Relaxed structures from a DFT study of these cases:
- C on O's site with added H near the interface of amorphous HfO2 on amorphous InGaZnO4
- C on O's site near the interface of amorphous HfO2 on amorphous InGaZnO4

They can include metastable forms and reference structures, such as a clean host or a free molecule. Learned potentials proposed many of the starting structures, and made any amorphous part.

A periodic cell (CGa20HHf40In20O159Zn20, charge +3), relaxed in r2SCAN:
261
Lattice="11 0 0 0 11 0 0 0 26.3517" pbc="T T T"
O 6.04 8.284 0.145
O 5.232 10.995 0.375
O 4.327 5.649 0.458
H 8.757 6.875 0.623
O 3.392 8.133 0.721
In 9.5 2.272 0.893
Ga 1.249 4.136 0.874
Zn 5.248 1.947 0.991
O 10.562 7.377 1.355
O 7.558 9.797 1.549
C 9.292 6.841 1.573
O 0.788 10.041 1.621
Zn 6.793 7.332 1.686
In 1.87 0.891 1.819
O 6.981 5.329 1.816
In 4.831 9.484 1.783
In 9.698 9.648 1.792
O 0.805 2.716 2.042
Zn 7.301 0.589 2.085
O 1.66 5.358 2.107
O 3.69 1.979 2.205
O 6.656 2.371 2.334
In 3.567 6.432 2.273
O 8.609 7.748 2.484
O 9.336 0.774 2.554
O 9.248 3.558 2.743
Ga 8.702 5.321 2.693
Ga 0.604 6.745 2.748
O 5.254 7.678 2.845
O 3.178 10.33 2.764
Zn 6.004 4.048 2.983
O 1.977 7.803 3.103
O 5.85 10.736 3.391
Zn 3.103 3.196 3.498
O 4.351 4.751 3.563
Ga 1.576 9.56 3.571
Zn 4.219 0.691 3.727
In 0.166 3.818 3.821
Zn 8.129 2.392 3.936
O 10.486 5.894 3.923
O 10.443 9.285 3.894
O 1.24 0.543 3.997
O 7.829 5.899 4.408
In 10.219 0.378 4.576
In 9.192 7.661 4.644
O 1.955 3.918 4.816
In 5.715 7.317 4.832
Ga 6.854 10.367 4.857
O 6.708 3.308 4.978
O 3.609 6.859 4.97
O 7.325 8.637 5.044
O 8.171 0.695 5.185
O 10.232 2.591 5.201
O 3.719 1.727 5.269
O 2.098 9.452 5.426
In 3.613 4.917 5.662
Ga 7.294 4.825 5.84
In 2.009 0.603 6.082
Zn 5.387 2.152 6.062
O 5.717 5.716 6.249
Ga 2.988 8.05 6.19
O 5.956 0.111 6.296
O 10.976 10.757 6.477
O 9.912 7.575 6.579
O 4.788 8.474 6.704
Ga 10.67 3.065 6.945
Zn 0.404 8.826 6.859
Ga 7.746 1.006 7.089
O 8.34 4.909 7.353
O 1.826 7.447 7.449
O 0.082 4.776 7.463
Ga 4.896 10.154 7.483
O 1.025 1.923 7.608
O 3.308 4.539 7.641
Ga 9.767 6.103 7.632
O 9.2 2.19 7.748
O 6.469 2.286 7.655
O 3.154 10.723 7.691
Zn 5.603 6.974 7.774
O 8.477 10.594 8.008
Zn 1.73 5.625 8.187
In 10.403 0.417 8.443
O 7.249 7.279 8.704
O 0.605 9.569 8.839
In 7.811 3.49 8.916
O 5.788 10.443 9.027
Zn 2.031 2.285 9.185
Ga 4.22 4.548 9.335
O 4.543 6.457 9.284
In 7.594 9.216 9.262
Ga 2.392 10.019 9.269
O 10.293 6.686 9.357
Zn 5.51 1.414 9.456
O 3.949 2.684 9.557
O 6.121 4.492 10.032
O 3.678 8.922 9.971
O 2.42 5.425 10.146
Ga 10.915 8.362 10.089
O 2.164 0.484 10.296
O 7.198 1.97 10.252
O 10.105 0.953 10.405
O 9.004 3.999 10.599
In 6.364 6.618 10.579
Ga 3.18 7.174 10.563
O 9.291 9.066 10.605
Ga 9.64 5.715 10.804
O 1.366 2.774 10.965
O 1.422 7.947 11.078
O 6.509 8.803 11.091
Ga 4.934 9.861 11.1
O 5.082 0.682 11.311
In 8.325 0.676 11.367
Zn 0.651 0.618 11.569
In 3.408 1.846 11.59
O 8.204 6.469 11.647
Zn 6.809 3.381 11.695
Ga 1.724 4.424 11.672
O 0 5.213 11.929
O 4.576 6.766 11.898
O 3.533 3.932 12.13
In 9.872 3.256 12.461
In 8.604 8.477 12.564
O 0.277 9.966 12.582
O 4.215 9.409 12.755
O 7.94 2.196 12.889
Ga 4.5 5.232 12.887
Ga 1.065 8.344 12.967
O 8.128 10.537 13.048
O 10.772 1.569 13.202
O 6.241 4.569 13.165
O 2.653 1.019 13.338
O 2.018 6.693 13.436
O 10.403 7.493 13.37
Zn 5.521 8.243 13.433
O 1.193 3.928 13.6
Zn 7.799 5.844 13.752
O 7.231 7.666 13.861
O 9.387 4.615 14.027
Zn 10.254 10.736 13.967
Hf 0.229 5.737 14.137
Zn 3.29 10.318 14.132
Hf 1.42 2.122 14.455
Hf 7.452 1.004 14.629
O 4.271 5.501 14.717
O 1.865 8.861 14.731
O 5.678 2.275 15.029
Hf 3.01 7.122 15.239
O 4.728 8.208 15.28
Hf 5.718 4.252 15.366
O 8.981 10.917 15.438
O 0.669 0.331 15.551
O 6.096 10.846 15.675
O 8.439 2.392 15.764
O 2.874 2.615 15.83
O 7.357 5.274 15.775
O 1.653 5.662 15.829
O 0.103 2.815 15.948
O 10.208 6.041 15.937
O 3.368 10.721 16.05
Hf 9.214 4.286 16.229
Hf 4.519 1.281 16.458
Hf 10.019 1.18 16.629
Hf 5.867 9.06 16.688
Hf 1.35 9.74 16.68
O 7.572 8.129 16.888
O 2.453 7.856 17.108
O 10.842 8.292 17.149
O 5.371 4.241 17.29
Hf 0.621 6.43 17.438
Hf 1.762 3.353 17.454
O 10.885 4.351 17.682
O 5.133 7.391 17.857
O 10.462 10.621 17.897
O 5.848 1.436 17.983
O 8.323 4.629 18.034
Hf 6.795 6.122 18.079
Hf 9.067 8.804 18.115
O 3.482 2.271 18.228
O 9.379 2.039 18.375
O 2.261 10.236 18.354
O 2.127 5.137 18.538
O 5.14 9.891 18.485
O 1.057 1.944 18.628
O 7.987 10.448 18.594
Hf 3.631 8.456 18.931
Hf 5.249 3.18 19.058
O 8.125 7.224 19.151
O 10.584 6.128 19.337
Hf 9.802 3.894 19.356
Hf 2.566 0.858 19.616
O 5.875 5.253 19.637
O 1.733 7.728 19.587
Hf 6.316 0.228 19.694
Hf 9.643 0.468 19.688
O 6.875 2.441 20.086
O 10.007 8.881 20.052
O 4.558 1.247 20.328
Hf 1.373 5.738 20.331
O 4.308 7.562 20.643
O 2.992 9.882 20.578
O 0.454 0.16 20.675
O 4.169 3.787 20.696
O 0.476 3.994 20.711
O 8.724 4.901 20.744
O 9.593 2.279 20.887
Hf 9.233 6.959 20.923
Hf 0.962 9.064 20.887
O 8.12 0.084 20.989
O 2.281 1.97 21.352
Hf 4.695 5.616 21.433
O 5.881 9.991 21.412
Hf 7.57 3.478 21.654
O 0.258 7.097 21.685
O 7.646 7.978 21.783
Hf 0.395 2.26 21.857
O 2.596 5.873 21.921
Hf 4.158 2.281 22.227
O 6.539 5.18 22.219
Hf 4.139 9.197 22.207
Hf 7.628 9.888 22.511
O 2.116 8.659 22.569
O 4.005 0.158 22.832
O 6.211 2.316 22.808
O 9.066 6.3 22.956
O 4.233 4.239 23.12
O 9.774 9.223 23.057
O 5.118 7.522 23.213
O 0.695 0.858 23.449
O 8.601 3.278 23.38
Hf 1.617 6.9 23.375
Hf 7.072 6.691 23.472
O 0.387 3.425 23.558
O 8.636 0.448 23.794
O 3.287 2.12 24.19
O 7.584 8.579 24.306
O 6.239 0.016 24.355
Hf 10.371 10.715 24.422
Hf 9.727 4.585 24.514
O 0.062 6.23 24.517
Hf 7.346 1.989 24.566
O 2.983 6.218 24.649
Hf 9.7 7.797 24.559
O 3.773 9.264 24.709
Hf 4.181 0.248 24.822
O 0.572 8.829 24.819
O 5.845 5.707 24.907
Hf 1.301 2.196 24.95
Hf 4.16 4.267 25.093
O 8.436 6.132 25.217
Hf 4.502 7.335 25.41
O 5.579 2.82 25.617
O 8.334 3.485 25.823
O 10.791 1.133 25.912
O 9.326 9.463 25.916
Hf 7.222 9.965 25.89
O 2.399 0.446 26.046
O 2.49 3.532 26.07
O 10.838 3.814 26.109
O 7.86 0.967 26.337
Zn 7.046 4.915 26.273
In 1.902 9.32 26.299

A periodic cell (CGa20HHf40In20O159Zn20, charge +2, net moment 1 μB), relaxed in r2SCAN:
261
Lattice="11 0 0 0 11 0 0 0 26.3517" pbc="T T T"
O 7.768 0.982 0.021
O 6.018 8.274 0.126
O 5.257 10.937 0.384
O 4.285 5.622 0.455
O 10.076 7.854 0.505
O 3.349 8.108 0.707
In 9.491 2.321 0.879
Ga 1.243 4.108 0.903
H 9.78 5.897 0.892
Zn 5.284 1.891 1.02
C 9.993 6.85 1.405
Zn 6.978 7.417 1.616
O 7.676 9.586 1.58
In 9.782 9.767 1.612
O 0.859 10.033 1.556
In 1.894 0.89 1.806
In 4.8 9.394 1.768
O 7.006 5.298 1.882
O 0.736 2.661 2.006
Zn 7.332 0.482 2.073
O 3.701 1.95 2.218
O 1.639 5.268 2.202
In 3.545 6.39 2.309
O 8.837 7.108 2.296
O 6.663 2.301 2.377
O 9.328 0.794 2.488
O 9.231 3.638 2.731
Ga 0.477 6.67 2.67
O 5.338 7.598 2.779
O 3.195 10.271 2.773
Zn 5.955 3.982 2.951
Ga 8.544 5.334 3
O 1.86 7.725 3.07
O 5.887 10.674 3.32
Ga 1.574 9.507 3.51
Zn 3.133 3.103 3.603
O 4.331 4.699 3.564
Zn 4.261 0.625 3.706
O 10.355 9.25 3.733
In 0.176 3.798 3.809
O 1.217 0.483 3.946
Zn 8.125 2.395 3.919
O 10.377 5.818 3.985
In 10.2 0.343 4.529
O 7.724 5.977 4.579
In 9.237 7.686 4.666
In 5.746 7.268 4.797
Ga 6.865 10.352 4.824
O 1.935 3.853 4.874
O 3.615 6.844 4.889
O 6.711 3.315 4.985
O 7.355 8.627 4.962
O 8.166 0.689 5.149
O 3.712 1.669 5.23
O 10.223 2.55 5.169
O 2.051 9.403 5.38
In 3.584 4.915 5.678
In 1.981 0.567 6.044
Zn 5.37 2.15 6.043
Ga 7.208 4.795 5.952
Ga 2.989 8.025 6.128
O 5.945 0.101 6.247
O 5.633 5.697 6.302
O 10.95 10.717 6.437
O 9.914 7.577 6.609
O 4.782 8.469 6.65
Ga 10.67 3.044 6.911
Zn 0.429 8.802 6.87
Ga 7.741 1.007 7.058
O 8.306 4.912 7.415
O 1.852 7.417 7.415
Ga 4.884 10.148 7.439
O 0.061 4.755 7.461
O 1.004 1.886 7.597
O 6.455 2.272 7.646
Ga 9.756 6.087 7.637
O 9.19 2.184 7.727
O 3.269 4.507 7.664
O 3.131 10.688 7.657
Zn 5.556 7.003 7.781
O 8.461 10.588 7.984
Zn 1.709 5.61 8.188
In 10.39 0.403 8.418
O 7.212 7.293 8.704
O 0.6 9.553 8.832
In 7.809 3.461 8.934
O 5.763 10.433 8.993
Zn 2.027 2.278 9.162
Ga 4.208 4.537 9.335
O 4.52 6.451 9.295
In 7.574 9.227 9.258
Ga 2.39 10.012 9.254
Zn 5.496 1.391 9.438
O 10.286 6.674 9.364
O 3.942 2.669 9.561
O 6.103 4.485 10.047
O 3.663 8.915 9.983
Ga 10.901 8.355 10.088
O 2.397 5.423 10.161
O 2.159 0.475 10.285
O 7.173 1.958 10.263
O 10.081 0.941 10.39
O 8.989 3.989 10.621
In 6.348 6.616 10.574
Ga 3.161 7.167 10.572
O 9.278 9.061 10.607
Ga 9.627 5.708 10.809
O 1.358 2.76 10.957
O 1.405 7.948 11.086
O 6.497 8.809 11.099
Ga 4.913 9.848 11.114
O 5.072 0.666 11.307
In 8.305 0.658 11.368
Zn 0.632 0.632 11.547
In 3.4 1.836 11.579
Zn 6.777 3.372 11.701
Ga 1.709 4.41 11.669
O 8.188 6.463 11.652
O 10.988 5.211 11.937
O 4.564 6.768 11.909
O 3.524 3.924 12.132
In 9.844 3.255 12.473
In 8.586 8.476 12.563
O 0.286 9.991 12.593
O 4.197 9.404 12.774
O 7.92 2.189 12.898
Ga 4.482 5.23 12.889
Ga 1.055 8.361 12.97
O 8.143 10.539 13.071
O 10.773 1.583 13.207
O 6.222 4.565 13.175
O 2.664 1.036 13.351
O 10.394 7.504 13.368
Zn 5.504 8.235 13.445
O 2.007 6.716 13.453
O 1.2 3.943 13.603
Zn 7.783 5.843 13.738
O 7.218 7.668 13.867
O 9.381 4.623 14.032
Zn 10.239 10.752 13.965
Hf 0.224 5.747 14.133
Zn 3.28 10.331 14.143
Hf 1.421 2.136 14.455
Hf 7.452 1.021 14.647
O 4.258 5.519 14.719
O 1.852 8.88 14.748
O 5.677 2.297 15.053
Hf 2.995 7.139 15.254
O 4.719 8.219 15.3
Hf 5.705 4.276 15.377
O 8.987 10.946 15.457
O 0.671 0.357 15.566
O 6.093 10.864 15.688
O 8.441 2.414 15.774
O 2.873 2.639 15.835
O 7.352 5.285 15.756
O 1.644 5.672 15.84
O 0.105 2.848 15.947
O 10.2 6.065 15.93
O 3.367 10.738 16.062
Hf 9.198 4.315 16.227
Hf 4.51 1.304 16.471
Hf 10.027 1.213 16.644
Hf 5.851 9.084 16.705
Hf 1.337 9.76 16.69
O 7.55 8.139 16.919
O 2.432 7.877 17.121
O 10.819 8.322 17.156
O 5.37 4.294 17.307
Hf 1.75 3.391 17.447
Hf 0.596 6.456 17.439
O 10.864 4.38 17.687
O 5.11 7.429 17.885
O 10.447 10.65 17.914
O 5.837 1.475 17.992
O 8.303 4.678 18.034
Hf 6.779 6.167 18.112
Hf 9.053 8.833 18.143
O 3.472 2.316 18.236
O 9.365 2.076 18.381
O 2.251 10.261 18.362
O 2.106 5.179 18.541
O 5.123 9.93 18.495
O 1.046 1.959 18.594
O 7.967 10.478 18.593
Hf 3.614 8.5 18.955
Hf 5.238 3.223 19.066
O 8.101 7.268 19.196
O 10.562 6.178 19.334
Hf 9.774 3.94 19.36
Hf 2.551 0.895 19.616
O 1.719 7.778 19.605
Hf 6.298 0.259 19.71
Hf 9.622 0.506 19.698
O 5.865 5.299 19.663
O 6.861 2.489 20.097
O 9.986 8.925 20.069
O 4.545 1.287 20.332
Hf 1.352 5.792 20.33
O 2.98 9.934 20.596
O 0.44 0.203 20.671
O 4.16 3.839 20.702
O 0.457 4.042 20.688
O 4.291 7.612 20.671
O 8.709 4.951 20.754
O 9.58 2.32 20.889
Hf 0.944 9.112 20.902
O 8.089 0.111 20.983
Hf 9.205 7.003 20.974
O 2.268 2.033 21.324
O 5.863 10.02 21.422
Hf 4.672 5.668 21.463
Hf 7.537 3.543 21.669
O 0.23 7.137 21.691
Hf 0.383 2.33 21.848
O 7.625 8.003 21.837
O 2.565 5.915 21.925
Hf 4.138 2.337 22.221
O 6.517 5.235 22.236
Hf 4.129 9.238 22.242
Hf 7.621 9.944 22.54
O 2.105 8.697 22.57
O 3.997 0.212 22.85
O 6.187 2.361 22.821
O 9.039 6.286 23.013
O 9.724 9.291 23.041
O 4.22 4.292 23.126
O 5.109 7.546 23.247
O 0.74 0.951 23.406
O 8.565 3.362 23.384
Hf 1.569 6.947 23.384
O 0.356 3.506 23.543
Hf 7.075 6.719 23.521
O 8.638 0.608 23.679
O 3.266 2.191 24.16
Hf 10.348 10.793 24.3
O 6.272 10.993 24.309
O 7.597 8.594 24.359
Hf 9.707 4.656 24.51
O 0.037 6.301 24.54
Hf 7.345 2.013 24.559
O 2.946 6.251 24.639
O 3.783 9.324 24.717
Hf 4.21 0.346 24.826
Hf 9.674 7.878 24.75
O 0.56 8.934 24.754
Hf 1.274 2.26 24.93
O 5.846 5.686 24.936
Hf 4.159 4.245 25.104
O 8.432 6.182 25.322
Hf 4.473 7.318 25.42
O 5.486 2.685 25.587
O 8.299 3.499 25.822
O 9.27 9.825 25.773
O 10.775 1.212 25.852
Hf 7.175 9.973 25.898
O 2.429 0.51 26.023
O 2.48 3.545 26.08
O 10.826 3.892 26.112
In 1.952 9.372 26.187
Zn 7.092 4.99 26.333

A periodic cell (CGa20HHf40In20O159Zn20, charge +1), relaxed in r2SCAN:
261
Lattice="11 0 0 0 11 0 0 0 26.3517" pbc="T T T"
O 7.842 0.932 0.006
O 6.109 8.261 0.143
Ga 2.136 5.574 0.194
O 1.112 7.148 0.223
O 5.283 10.95 0.376
O 4.062 5.77 0.52
H 10.153 6.427 0.506
O 3.524 8.308 0.749
C 10.844 7.167 0.925
Zn 5.261 1.868 1.027
In 9.713 2.454 0.978
In 9.821 9.045 1.639
O 7.752 9.664 1.604
O 0.776 10.025 1.655
In 1.813 0.886 1.831
O 7.022 5.443 1.847
Zn 6.953 7.538 1.754
In 4.809 9.576 1.889
Zn 7.459 0.547 2.04
O 0.673 2.597 2.029
O 3.634 2.042 2.132
O 1.861 5.29 2.084
O 6.625 2.359 2.311
Ga 0.532 6.591 2.647
In 3.583 6.614 2.57
O 8.662 7.37 2.639
O 9.209 1.12 2.728
O 9.187 3.808 2.693
Zn 2.806 3.647 2.776
Zn 5.992 4.049 2.807
O 5.336 7.774 2.926
O 3.16 10.386 2.871
Ga 8.611 5.531 2.951
O 1.849 7.753 3.177
O 5.86 10.856 3.355
O 4.407 4.745 3.482
Ga 1.513 9.546 3.573
Zn 4.171 0.908 3.707
In 0.107 3.738 3.733
Zn 8.12 2.435 3.84
O 10.372 9.291 3.846
O 10.431 5.835 3.941
O 1.191 0.483 4.05
In 10.156 0.368 4.53
O 1.974 3.858 4.575
O 7.724 5.918 4.641
In 9.184 7.741 4.701
Ga 6.806 10.364 4.83
O 3.648 6.725 4.928
In 5.802 7.189 4.884
O 6.756 3.19 5.055
O 7.29 8.646 5.103
O 10.19 2.587 5.201
O 8.158 0.595 5.263
O 3.706 1.685 5.4
O 2.035 9.354 5.45
In 3.61 4.662 5.537
Ga 7.233 4.701 5.957
In 1.984 0.555 6.066
Zn 5.402 2.071 6.092
Ga 2.965 7.926 6.114
O 5.919 0.039 6.317
O 5.632 5.565 6.325
O 10.933 10.718 6.478
O 9.906 7.554 6.624
O 4.74 8.384 6.693
Zn 0.431 8.796 6.837
Ga 10.642 3.02 6.926
Ga 7.743 0.938 7.089
O 8.315 4.862 7.442
O 1.832 7.374 7.43
O 0.062 4.726 7.471
Ga 4.846 10.072 7.461
O 0.999 1.885 7.61
O 3.291 4.455 7.585
Ga 9.757 6.053 7.629
O 6.461 2.197 7.717
O 3.114 10.658 7.697
O 9.19 2.143 7.767
Zn 5.527 6.897 7.772
Zn 1.742 5.554 8.113
O 8.445 10.573 8.106
In 10.395 0.371 8.436
O 7.172 7.236 8.712
O 0.582 9.509 8.847
In 7.814 3.406 8.951
O 5.717 10.349 9.036
Zn 2.023 2.226 9.169
Ga 4.203 4.476 9.28
O 4.499 6.377 9.295
In 7.547 9.159 9.274
Ga 2.367 9.958 9.264
Zn 5.509 1.337 9.442
O 10.238 6.643 9.37
O 3.935 2.627 9.554
O 6.102 4.431 10.035
O 3.633 8.846 9.983
O 2.372 5.364 10.131
Ga 10.877 8.309 10.084
O 2.159 0.425 10.3
O 7.175 1.912 10.305
O 10.101 0.915 10.409
O 8.978 3.947 10.647
In 6.327 6.555 10.578
Ga 3.132 7.101 10.556
O 9.262 9.024 10.624
Ga 9.612 5.668 10.815
O 1.359 2.713 10.966
O 1.377 7.894 11.086
O 6.479 8.75 11.118
Ga 4.898 9.806 11.081
O 5.06 0.625 11.305
In 8.334 0.622 11.383
Zn 0.645 0.603 11.566
In 3.4 1.803 11.578
Zn 6.784 3.333 11.711
Ga 1.7 4.373 11.655
O 8.172 6.421 11.658
O 10.984 5.18 11.936
O 4.541 6.72 11.9
O 3.51 3.887 12.14
In 9.851 3.229 12.495
In 8.577 8.44 12.573
O 0.28 9.964 12.602
O 4.181 9.375 12.752
O 7.933 2.16 12.919
Ga 4.472 5.191 12.893
Ga 1.049 8.334 12.966
O 8.15 10.507 13.084
O 10.779 1.557 13.222
O 6.216 4.533 13.172
O 2.669 1.014 13.357
O 10.388 7.475 13.368
Zn 5.495 8.209 13.417
O 2.002 6.694 13.454
O 1.193 3.919 13.603
Zn 7.777 5.811 13.737
O 7.202 7.634 13.866
O 9.381 4.604 14.041
Zn 10.247 10.728 13.983
Hf 0.227 5.724 14.139
Zn 3.294 10.306 14.141
Hf 1.432 2.117 14.466
Hf 7.465 1.013 14.665
O 4.258 5.505 14.719
O 1.853 8.866 14.74
O 5.686 2.292 15.071
Hf 2.995 7.131 15.249
O 4.715 8.214 15.279
Hf 5.705 4.269 15.393
O 8.999 10.94 15.474
O 0.68 0.352 15.569
O 6.095 10.862 15.686
O 8.45 2.406 15.792
O 2.885 2.632 15.839
O 7.355 5.276 15.757
O 1.648 5.659 15.844
O 0.114 2.846 15.948
O 10.205 6.056 15.933
O 3.378 10.726 16.059
Hf 9.207 4.308 16.245
Hf 4.518 1.297 16.486
Hf 10.042 1.215 16.662
Hf 5.846 9.079 16.691
Hf 1.347 9.754 16.691
O 7.559 8.169 16.886
O 2.441 7.876 17.109
O 10.827 8.321 17.145
O 5.375 4.3 17.319
Hf 0.604 6.455 17.447
Hf 1.76 3.392 17.452
O 10.87 4.375 17.694
O 5.121 7.428 17.866
O 10.458 10.648 17.916
O 5.845 1.481 17.999
O 8.308 4.675 18.038
Hf 6.781 6.161 18.107
Hf 9.056 8.855 18.118
O 3.483 2.323 18.245
O 9.38 2.076 18.397
O 2.249 10.265 18.362
O 2.113 5.184 18.541
O 5.135 9.935 18.481
O 1.06 1.944 18.573
O 7.978 10.495 18.595
Hf 3.628 8.507 18.953
Hf 5.248 3.227 19.091
O 8.108 7.278 19.157
O 10.571 6.178 19.331
Hf 9.785 3.943 19.384
Hf 2.563 0.899 19.629
O 1.729 7.777 19.578
Hf 6.312 0.266 19.72
Hf 9.631 0.506 19.716
O 5.871 5.321 19.664
O 9.985 8.949 20.046
O 6.877 2.495 20.106
O 4.56 1.297 20.339
Hf 1.358 5.793 20.338
O 4.301 7.617 20.648
O 3.009 9.944 20.577
O 0.461 0.208 20.671
O 4.181 3.841 20.719
O 0.48 4.037 20.673
O 8.71 4.953 20.76
O 9.597 2.325 20.908
Hf 9.194 7.035 20.948
Hf 0.954 9.124 20.866
O 8.092 0.137 20.989
O 2.285 2.029 21.34
O 5.86 10.046 21.427
Hf 4.703 5.693 21.467
Hf 7.578 3.502 21.705
O 0.245 7.172 21.659
O 7.59 8.03 21.783
Hf 0.407 2.321 21.888
O 2.586 5.939 21.93
Hf 4.158 2.313 22.251
O 6.538 5.197 22.253
Hf 4.145 9.251 22.253
O 2.107 8.743 22.53
Hf 7.628 9.958 22.562
O 6.21 2.365 22.842
O 3.977 0.232 22.856
O 9.015 6.382 22.941
O 9.718 9.294 23.009
O 4.223 4.299 23.111
O 5.079 7.439 23.181
O 8.624 3.309 23.411
Hf 1.599 6.998 23.351
O 0.705 1.014 23.48
O 0.429 3.555 23.497
Hf 7.069 6.72 23.498
O 8.662 0.53 23.752
O 6.273 -0.001 24.331
O 3.337 2.209 24.256
O 7.549 8.605 24.292
O 0.035 6.284 24.365
Hf 10.411 10.801 24.419
Hf 9.775 4.601 24.539
Hf 9.694 7.871 24.549
Hf 7.401 1.988 24.631
O 3.883 9.267 24.59
O 2.898 6.335 24.741
O 0.559 8.982 24.698
Hf 4.176 0.283 24.86
Hf 4.292 4.162 25.04
O 5.841 5.71 25.02
Hf 1.232 2.423 25.054
O 8.48 6.21 25.261
Hf 4.544 7.412 25.458
O 5.589 2.712 25.624
O 9.302 9.559 25.807
O 10.793 1.182 25.914
O 8.341 3.499 25.871
O 2.472 3.867 25.916
Hf 7.234 9.966 25.913
O 10.9 3.817 25.967
O 2.438 0.407 26.063
Zn 7.228 5.046 26.34
In 1.833 9.242 26.342
